Calculated properties

m-ZrO<sub>2</sub> (P21/c), -1% biaxial strain relative to the polar phase's (011) plane, lowest-energy orientation for this phase by DFT (PBEsol) (remark: not checked against measurements) => pseudocubic short-axis length 5.126 Å, intermediate pseudocubic lattice constant 5.204 Å, pseudocubic long-axis length 5.397 Å
wurtzite GaN with Lu on 16.7% of the cation sites, (0001) film at +1% biaxial strain, one quasi-random Ga40Lu8N48 cell by DFT (r2SCAN) (remark: not checked against measurements) => piezoelectric coupling coefficient k<sub>t</sub>^2 6.3 %
perovskite SrTiO<sub>3</sub> supercell of 4 formula units with 1 Sr vacancy and 1 O vacancy, space group P1, fully optimized lattice, most stable atomic arrangement found by HSE06 on r²SCAN+rVV10 geometries (remark: not checked against measurements) => calculated energy band gap 3.69 eV
CO neutral loss (Rh(CO)<sub>2</sub>⁻ → Rh(CO)⁻, gas phase) by ωB97M-V//ωB97X-D3(BJ) (remark: not checked against measurements; unsure, as CCSD(T) disagrees) => 0 K dissociation energy 2.20 eV
perovskite SrHfO<sub>3</sub> with 1 Sc_Hf and 1 Nb_Hf substitutions in 8 formula units, lowest arrangement found, stress-free, space group P-1, pseudocubic axes a ≤ b ≤ c, single domain at 0 K and fixed strain by DFT-LDA (remark: the same calculation in r2SCAN+rVV10 missed its lab check) => smallest eigenvalue of the static dielectric tensor 30.3, principal static dielectric constant ε<sub>2</sub> (ε<sub>1</sub> ≤ ε<sub>2</sub> ≤ ε<sub>3</sub>) 31.1, largest principal component of the total (electronic + ionic) static dielectric tensor 34.6
adsorbate-free Co(0001), surface Co atom (bonded to 9 Co, and to C of the adsorbate; level with the adsorbate-free surface's top heavy atom; one of 6 alike) beside reacted Mo(CO)6 (split into C5MoO5 (on Co) and CO (on Co)), adsorption density 1.19 nm⁻² by r²SCAN ΔSCF on r²SCAN+rVV10 geometries (remark: its lab check passed, but had no case like this; its calibration, in a metal, may not carry over; other products may be lower; about the mean of a spin-split line) => binding energy of the Co 2p3/2 photoemission line (zero at the Fermi level, calibrated using one measured line) 778.32 eV
NH3 adsorbed on GaAs(110), with one OH on each top Ga and one H on each top As, coverage 0.74 per nm², intact by r²SCAN+rVV10 (remark: the surface is metastable, as it has a lower form; at best metastable, as a reacted form is lower in r2SCAN+rVV10; a bond of the surface opens) => net Bader charge of the adsorbate 0.14 e, adsorption-induced vacuum level shift -0.68 eV
monoclinic hafnium oxide, Ir interstitial defect, charge -1, atom: Ir with 4 O at 2.00 to 2.55 Å and 5 Hf at 2.59 to 2.80 Å, part of the defect by r²SCAN ΔSCF (remark: such values missed their lab check, which had only other elements; the frozen core may make Ir's shifts too large) => Ir 4f core-level shift with respect to Ir_Hf in the -1 charge state -2.62 eV, initial-state Ir 4f binding-energy shift with respect to the Ir_Hf defect with charge -1 -1.90 eV, final-state screening term in ΔE<sub>B</sub>(Ir 4f) relative to Ir_Hf(q = -1) -0.72 eV